Computed values

| formula | space group | system | method | remark | E_vac − E_F [eV] |
|---|---|---|---|---|---|
| (11-20) TiV2C2 surface | R-3m, rhombohedral | 5.9 Å thick film | DFT-r2SCAN | - | 3.6 |
| (101) Ti4MoIr5 surface | P4/mmm, tetragonal | 8.5 Å thick film | DFT-PBEsol | - | 4.1 |
| (100) SrPdAgSi2 surface | I-4m2, tetragonal | 6.5 Å thick film | r2SCAN+rVV10 | - | 3.9 |
| (11-20) InSnSb surface | P3m1, trigonal | 10.7 Å thick film | r2SCAN+SOC | - | 4.2 |
| (10-10) Pd6Ge2Sb surface | P-62m, hexagonal | 6.2 Å thick film | DFT-HSE06 | doubtful | 4.4 |
| (101) W2Co surface | I4/mcm, tetragonal | 9.2 Å thick film | DFT-PBEsol | - | 4.8 |
| CaY4Rh5 | P4/mmm | (110) surface, 9.6 Å film | DFT-r2SCAN | - | 3.5 |
| (100) Fe2Pd3Ni surface | C2/m, monoclinic | 3.9 Å thick film | DFT-PBEsol | - | 4.4 |
| (110) Mg3HfPd4 surface | P4/mmm, tetragonal | 4.6 Å thick film | WC | - | 3.7 |
| (110) Ca3MgIn4 surface | P4/mmm, tetragonal | 10.5 Å thick film | HSEsol | doubtful: the cells may differ in a second way, such as a distortion that only some of them made, so their differences needn't come from the stated change | 3.3 |
| (100) TiAl5 surface | Cmmm, orthorhombic | 7.9 Å thick film | DFT-PBEsol | - | 4.4 |
| (101) γ-ZrH surface | - | 10.8 Å thick film | WC | - | 3.9 |
| (001) In8Sn surface | I4/mmm, tetragonal | 5.0 Å thick film | DFT-PBEsol | doubtful | 4.3 |
| (110) Ca4AgCuN2 surface | Amm2, orthorhombic | 7.1 Å thick film | HISS | - | 3.4 |
| (100) CaPdZn2Ge surface | Imm2, orthorhombic | 4.1 Å thick film | DFT-PBEsol | - | 3.9 |
| Ba5AgZn4 | P4/mmm | (101) surface, 11.8 Å film | HSEsol | - | 2.7 |
| (110) TaCoAl2 surface | P4/mmm, tetragonal | 10.0 Å thick film | DFT-r2SCAN | - | 4.5 |
| Sc2PAs | R-3m | (11-20) surface, 9.4 Å film | DFT-r2SCAN | - | 4.3 |
| (100) SrZnGa2Sn surface | Imm2, orthorhombic | 6.7 Å thick film | DFT-HSE06 | - | 4.0 |
| (100) La2GeS5 surface | Pbam, orthorhombic | 11.6 Å thick film | DFT-r2SCAN | - | 5.7 |
| (100) NbAu surface | Cmme, orthorhombic | 7.2 Å thick film | r2SCAN+D3(BJ) | - | 4.4 |
| (110) Pd2ZnIn surface | Fm-3m, cubic | 8.9 Å thick film | DFT (LDA) | - | 5.0 |
| (110) ScZr3Cu4 surface | P4/mmm, tetragonal | 6.8 Å thick film | optB88-vdW | - | 3.9 |
| MoRhPt | I4mm | (110) surface, 9.7 Å film | r2SCAN+SOC | - | 4.8 |